Computed values

ordered Pd5Se0.5S0.5 (P-1, No. 2); LDA; DOS within ~0.4 eV of EF: 0.853 states/eV per atom
Rb2NiH4 (I4/mmm, No. 139), (100) slab, thickness t = 11.7 Å; r²SCAN; theoretical smallest valence-to-conduction band gap at the same k-point: 1.556 eV
V3Ru (Fm-3m), (110) surface, 4.2 Å film; mBEEF; work function: 4.55 eV
Ti2TaCu6 (P6/mmm); r²SCAN+SOC (remark: doubtful: it includes the strain energy of another functional's geometry); E_f: -0.07 eV/atom
trirutile-type NiTa2O6, gold substituting for tantalum, substituted fraction x = 1/8; HSE06; unit cell dimension a: 4.712 Å; c: 9.120 Å; average distance from the dopant site to its 6 nearest neighbors: 1.987 Å; change in average atomic volume: -0.561 %
B-type Sc2O3 (C2/m), Pd substituting for Sc (site 3 of 3), 1 in 12; GGA-PBEsol; total magnetization of the cell: 1 μ_B; largest single-site spin moment (m_max): 0.508 μ_B
Au7Zn2Ga2 (Imm2, No. 44); GGA-PBEsol; E_f: -0.14 eV/atom
Sc2NiAl (Pmm2, No. 25), neutral vacancy on the scandium sublattice (14-fold site), 32-atom supercell, elemental reference states; r²SCAN+rVV10; ΔEf: 2.47 eV
MoBiO4 (Pnc2, No. 30), (010) slab, thickness t = 5.4 Å; optB86b-vdW; DOS within ~0.2 eV of EF: 0.503 states/eV per atom; largest single-site spin moment (m_max): 0.000 μ_B
SrSn2Se3 (P-3m1, No. 164), (10-10) slab, thickness t = 14.8 Å; GGA-PBEsol; theoretical smallest valence-to-conduction band gap at the same k-point: 0.573 eV
CuCd2GaSe4 (Pmn21, No. 31); PET-OMAD-S+D3(BJ) (machine-learned potential); volume per atom: 23.8 Å3/atom
Zr4Co7Ge6 (Im-3m), Al substituting for Co (6-fold site), 1 in 14; GGA-PBEsol; DOS within ~0.4 eV of EF: 0.655 states/eV per atom